With PET-OMAD-S (machine-learned potential), we obtain for Ag12 In3 Sn1 [Im-3m] (remark: without LO-TO splitting) an ω_max(Γ) of 158 1/cm.

With PET-OMat-S (machine-learned potential), we obtain for BaMg2Pd [Cmcm] (remark: without LO-TO splitting) an ω_max(Γ) of 237 1/cm.

With PBEsol, we obtain for Ag2 Ba1 Se4 Tl1 [I-42m] (remark: without LO-TO splitting) an ω_max(Γ) of 191 1/cm.

With HSE06, we obtain for SrCuIn3 [I4mm] (remark: without LO-TO splitting) an ω_max(Γ) of 178 1/cm.

Calculations on ordered Mg0.4Hg0.6S [I-4m2] with PBEsol (remark: without LO-TO splitting) yield an ω_max(Γ) of 364 1/cm.

Calculations on Ga3 In2 N8 Y3 [P2/m] with PET-OMAD-S+D3(BJ) (machine-learned potential) (remark: without LO-TO splitting) yield an ω_max(Γ) of 651 1/cm.

With MACE-MPA-0 (machine-learned potential), we obtain for Cs1 La1 O6 Rb1 Ru1 [F-43m] (remark: without LO-TO splitting) an ω_max(Γ) of 689 1/cm.

With PET-OMat-S (machine-learned potential), we obtain for FePd5 [R32] (remark: without LO-TO splitting) an ω_max(Γ) of 221 1/cm.